DFT results

formula  system  method  work function [eV]
Hf$_2$TiIrO$_8$  (010) slab, about 10 Å thick ({110} on the underlying tetragonal axes)  DFT-HSE06  5.93